{"compound": "C₁₁H₇AuIN", "space_group": "P1̄", "method": "r²SCAN+rVV10", "calculated min. direct gap [eV]": 2.78, "bandgap calculated with spin–orbit coupling (SOC) [eV]": 2.64}
{"compound": "Ba₂MgGe₂O₇", "space_group": "P4̄2₁m", "method": "DFT-HSE06", "calculated min. direct gap [eV]": 5.65, "bandgap calculated with spin–orbit coupling (SOC) [eV]": 5.51}